{"formula": "diamond cubic Si", "case": "iron interstitial neighboring a substitutional zinc impurity, charge -1, spin 3/2, about C3v symmetry, nucleus: Si with 4 Si at 2.34 to 2.39 Å and 1 Fe at 2.46 Å, 2.46 Å from the atom with the most spin, mean of 3 alike", "xc": "DD-PBE0 on HSE06 geometries", "net spin on the atom (in its Voronoi cell) [electrons]": 0.037}